First-principles data

Compound & System & Method & Remark & Quadrupole coupling C_Q of ¹⁷O [MHz] \\
\hline
amorphous InGaZnO4 cooled from the melt at 270 K/ps & O atom (bonded to 3 In and 2 Zn at 2.08 to 2.43 Å), non-defective cell, melt-quench realization 7 & r2SCAN with semicore states & such values missed their lab check; a learned potential made the glass & 1.76 \\